Calculated properties

crystal; symmetry; system; theory; d_min(B-C) [angstrom]; d_min(B-Ta) [angstrom]; B offset from the closest perfect-lattice Ta position (a vacancy) [angstrom]
tantalum hemicarbide; P-3m1, trigonal; B bound to the Ta vacancy, B adjacent to 1 C and 4 Ta; r²SCAN; 1.92; 2.30; 1.41